DFT results

Formula, Symmetry, Case, Method, Remark, Hole effective mass (harmonic mean over directions) [m₀]
monoclinic PbGa2O4, #9, under biaxial strain of +0.75% in the (001) plane, GLLB-SC, doubtful, 2.498